When RuSrTeO6 (P312) is calculated with mBEEF, the calculated energy gap is 0.60 eV.

We ran r²SCAN on the AgCoZr4(101) surface (P4/mcc) (4.1 Å film) and found that its specific surface energy is 1.68 J m-2.